Simulation summary

Crystal  Symmetry  Method  Result
Cs$_2$TlSb  Fm$\bar{3}$m  HSE06  high-frequency dielectric constant ε$_∞$ 19.99; min. optical phonon freq. (Γ point) -39 1/cm; highest Γ-point phonon frequency including LO–TO splitting 84 1/cm
Bi(CN$_2$)F  Pmmm  HSE06  high-frequency dielectric constant ε$_∞$ 4.71; min. optical phonon freq. (Γ point) -65 1/cm; highest Γ-point phonon frequency including LO–TO splitting 2227 1/cm
Bi$_4$HgSe$_7$  C2/m  r²SCAN  high-frequency dielectric constant ε$_∞$ 15.14
Cs$_2$AgCl  R$\bar{3}$m  r²SCAN  high-frequency dielectric constant ε$_∞$ 3.46; lowest optical phonon frequency 43 1/cm; highest Γ-point phonon frequency including LO–TO splitting 134 1/cm; vibrational frequency of silver moving in phase with its own copies 46 1/cm
Rb2PdTe2  Immm  r²SCAN  high-frequency dielectric constant ε$_∞$ 6.52
Mg$_3$TeO$_6$  R3  r²SCAN  high-frequency dielectric constant ε$_∞$ 3.23; min. optical phonon freq. (Γ point) 224 1/cm; highest Γ-point phonon frequency including LO–TO splitting 771 1/cm; mean polar phonon frequency 350 1/cm
Zn2(NH2)F3  Pc  r²SCAN  high-frequency dielectric constant ε$_∞$ 2.56
AgPbCl3  R3c  r²SCAN  high-frequency dielectric constant ε$_∞$ 4.11
Sc$_2$Ge$_2$O$_7$  I$\bar{4}$2d  r²SCAN  high-frequency dielectric constant ε$_∞$ 4.39; min. optical phonon freq. (Γ point) 18 1/cm; highest Γ-point phonon frequency including LO–TO splitting 841 1/cm; mean polar phonon frequency 89 1/cm
demicheleite-(Cl) (BiSCl)  Pnma  r²SCAN  high-frequency dielectric constant ε$_∞$ 7.02
Lu$_4$(BO$_3$)$_2$(CO$_3$)$_3$  C2/c  r²SCAN  high-frequency dielectric constant ε$_∞$ 2.94; min. optical phonon freq. (Γ point) 49 1/cm; highest Γ-point phonon frequency including LO–TO splitting 1624 1/cm
NaSbO2  C2/c  r²SCAN  high-frequency dielectric constant ε$_∞$ 4.08; min. optical phonon freq. (Γ point) 59 1/cm; highest Γ-point phonon frequency including LO–TO splitting 661 1/cm; lowest IR-active phonon frequency 59 1/cm; static birefringence 2.27
NaCaVO$_4$  Cmcm  r²SCAN  high-frequency dielectric constant ε$_∞$ 3.15; min. optical phonon freq. (Γ point) 60 1/cm; highest Γ-point phonon frequency including LO–TO splitting 960 1/cm
KNbB$_2$O$_6$  Pna2$_1$  r²SCAN  high-frequency dielectric constant ε$_∞$ 3.23
RbUO3Cl  P21/m  r²SCAN  high-frequency dielectric constant ε$_∞$ 3.32; min. optical phonon freq. (Γ point) 39 1/cm; highest Γ-point phonon frequency including LO–TO splitting 910 1/cm; lowest IR-active phonon frequency 47 1/cm; static birefringence 1.53
MgCdGeSe$_4$  Pnma  r²SCAN  high-frequency dielectric constant ε$_∞$ 6.88; min. optical phonon freq. (Γ point) 31 1/cm; highest Γ-point phonon frequency including LO–TO splitting 311 1/cm
KAlO2  I-42d  r²SCAN  high-frequency dielectric constant ε$_∞$ 2.58; lowest optical phonon frequency 104 1/cm; highest Γ-point phonon frequency including LO–TO splitting 937 1/cm; 1/ε$_∞$ − 1/ε_0 0.263
InGaO$_3$ II  -  r²SCAN  high-frequency dielectric constant ε$_∞$ 4.07
Al2TaO4(PO4)  P2221  r²SCAN  high-frequency dielectric constant ε$_∞$ 2.34
KUO$_2$(BO$_3$)  P1  r²SCAN  high-frequency dielectric constant ε$_∞$ 3.31
Cs$_2$S$_2$O$_3$·H$_2$O  C2/m  r²SCAN  high-frequency dielectric constant ε$_∞$ 2.81
monoclinic perovskite BiScO$_3$  -  HSE06  high-frequency dielectric constant ε$_∞$ 4.83; min. optical phonon freq. (Γ point) 52 1/cm; highest Γ-point phonon frequency including LO–TO splitting 668 1/cm
PdSi$_5$P$_4$  I$\bar{4}$  r²SCAN  high-frequency dielectric constant ε$_∞$ 15.98
YP2O6F  C2  LDA  high-frequency dielectric constant ε$_∞$ 2.68; min. optical phonon freq. (Γ point) -28 1/cm; highest Γ-point phonon frequency including LO–TO splitting 1326 1/cm